DFT results

crystal; space group; theory; ρ [g/cm³]; energy relative to the most stable decomposition products [meV/atom]; cohesive energy Ec [eV/atom]
Tl2CdSnTe4; I-42m; r²SCAN+rVV10; 7.31; -17; 2.82
LaCrTeO6; P-31c; r²SCAN+rVV10; 5.76; -24; 5.46